Calculated properties

According to DFT (r2SCAN), InRh3C [#221] has a formation energy per atom of -0.20 eV atom⁻¹.
According to r2SCAN+U, Cu2VO3(AsO4) [Cm] has a formation energy per atom of -1.50 eV atom⁻¹.